Computed values

Within AM05, BaCaMg₂P₂H₂ (Imma) (remark: doubtful: it includes the strain energy of another functional's geometry) is found to have a mixing enthalpy with respect to P4/nmm BaMgPH and P4/nmm CaMgPH of 12.64 meV/atom.